Simulation summary

a-InGaZnO (In:Ga:Zn = 1:4:1), O atom (bonded to 1 In and 2 Ga at 1.83 to 2.13 Å), defect-free, quenched sample 5
functional: LAK on r2SCAN geometries
remark: such values missed their lab check; a learned potential made the glass
¹⁷O quadrupolar coupling constant C_Q: 6.04 MHz